Calculated properties

Calculations on a single gas-phase pair of neutral Hf and W atoms (lowest state found, E(AB) − E(A) − E(B)) with scalar-relativistic r2SCAN (remark: not checked against measurements) yield an interaction potential at an internuclear distance of 0.9 Å of 434.8 eV and an interaction potential at an internuclear distance of 1 Å of 255.4 eV. With r2SCAN+rVV10, we obtain for the band of the rock of CH3 bonded to N (mixed with the antisymmetric deformation of CH3 bonded to N; the highest in wavenumber of 5 such; one mode per cell) at the reacting site after the step O-H* + SiMe2(NMe2)2 → O-SiMe(NMe2)2* + CH4 on α-cristobalite SiO₂(101) with a single-silanol density of 4.9 nm⁻² (cell area 1.6 nm²) (remark: the product may have lower forms) a participation of the named motion in the band of 49 %.